DFT results

compound	space group	functional	result
LiAg2LaCl6	R3	r2SCAN+rVV10	energy of formation -1.77 eV/atom
NiSbF	Pmn21	r2SCAN meta-GGA	quadrupole coupling size (Sb) 433 MHz; highest NQR line (Sb) 126 MHz; field gradient Vzz (F) -9.09 ×10²¹ V/m²; field gradient's asymmetry (F) 0.32
Pd6Ge2Sb	P-62m	r2SCAN meta-GGA	states at Fermi level with spin-orbit coupling 0.17 per eV per atom
Mg5ZnO6	C2/m	r2SCAN meta-GGA	bulk modulus 171 GPa
SrMg3Ir	Pm-3m	r2SCAN meta-GGA	colour CIELAB (L*) 69; colour CIELAB (a*) 2; colour CIELAB (b*) -9; colour CIELAB (C*) 9
Ba2In2Bi2Sb	C2/m	r2SCAN+rVV10	reflectance (450 nm) 47 %; reflectance (550 nm) 47 %; reflectance (633 nm) 51 %; reflectance (650 nm) 51 %
MgGeP	P-3m1	r2SCAN meta-GGA	bulk modulus 60 GPa
Hf3Ti2In	Cmmm	r2SCAN meta-GGA	electrons per atom (filled shells, In 5p) 2.6; band centre from the Fermi level (filled shells, In 5p) -2.46 eV